Calculated properties

| Formula | Symmetry | Method | Lowest optical phonon at the zone centre (negative if imaginary) [cm⁻¹] |
|---|---|---|---|
| SnTiSi2O7 | C2 | SevenNet-0 (machine-learned potential) | 34.89 |